Computed values

r²SCAN+rVV10 gives a film of Rb3AuO(110) (Pm-3m) on Li2AgSb(110) (F-43m) a work of separation of 0.25 J/m², a shortest interatomic distance across the interface of 3.44 Å and a dipole-induced potential shift at the interface of -2.01 eV.

r²SCAN+rVV10 gives a film of Co2MnSi(111) (Fm-3m) on V3Sb(111) (Pm-3n) a work of separation of 5.83 J/m², a shortest interatomic distance across the interface of 2.39 Å and a Φ(Co2MnSi) − Φ(V3Sb) of 0.11 eV.